Simulation summary

Crystal, Space group, Functional, Formation enthalpy [eV per atom]
CsRbH4As2, Pm, optPBE-vdW, -0.25
Ga2GeTe, I-42d, HSE06, -0.25
Ti3Ru4Al, R-3m, r2SCAN, -0.87
Li3AgCl4, I-42m, OFR2, -1.55